Zr6FeCu5 [Immm, orthorhombic] (on the lattice of Zr6FeCd5) was studied in r²SCAN, where its density of states within about 0.4 eV of the Fermi level equals 0.830 states/eV per atom, its spin polarisation near the Fermi level equals 12.68 % and its largest spin moment on one atom equals 2.578 μB.

Within optPBE-vdW, RhCu11 [C2/m] is found to have a density of states within about 0.4 eV of the Fermi level of 0.399 states/eV per atom.

Mn8FeCoZn2 [I4/mmm, tetragonal] was studied in PBEsol (remark: not the ground state; doubtful), where its density of states within about 0.4 eV of the Fermi level equals 1.173 states/eV per atom, its spin polarisation near the Fermi level equals -6.48 %, its shear modulus (Hill average) equals 111.6 GPa, its Young's modulus (Hill average) equals 275.3 GPa, its elastic constant C11 equals 244.7 GPa and its elastic constant C12 equals 140.3 GPa.

HfTiTe4 [P2/c] was studied in r2SCAN+rVV10, where its density of states within about 0.4 eV of the Fermi level equals 0.385 states/eV per atom.

Within r²SCAN, TiPt9Cu2 [P4/mmm, tetragonal] is found to have a density of states within about 0.4 eV of the Fermi level of 0.846 states/eV per atom.

Ta2MoRu8Ni [P3m1, trigonal] was studied in r²SCAN, where its density of states within about 0.4 eV of the Fermi level equals 1.093 states/eV per atom.

Hf8NiAg3 [P4/mmm, tetragonal] was studied in r²SCAN, where its density of states within about 0.4 eV of the Fermi level equals 0.504 states/eV per atom.

Ta6W5Ru [Immm, orthorhombic] was studied in optB86b-vdW, where its density of states within about 0.4 eV of the Fermi level equals 0.552 states/eV per atom.

Within r2SCAN+rVV10, Mo6Ru7 [R-3m] (on the lattice of Mo6Co7) is found to have a density of states within about 0.4 eV of the Fermi level of 0.867 states/eV per atom.

Within PBEsol, Cr2OTeI2 [Pmmn, orthorhombic] (at 1 GPa) is found to have a density of states within about 0.4 eV of the Fermi level of 0.804 states/eV per atom, a spin polarisation near the Fermi level of 34.91 % and a largest spin moment on one atom of 3.202 μB.

Cd3N2 [C2/m, monoclinic] (on the lattice of Ca3N2) was studied in EV93, where its density of states within about 0.4 eV of the Fermi level equals 0.231 states/eV per atom.

Within HSE06, BiInSb2Te6 [C2, monoclinic] (Imm2 order with 42% unlike pairs) is found to have a density of states within about 0.4 eV of the Fermi level of 0.348 states/eV per atom.